Formula; Space group; System; Theory; Electron effective mass [m₀]
AlAgGeO4; I-4; (001) biaxial strain, ε = -1.2%; r2SCAN; 0.57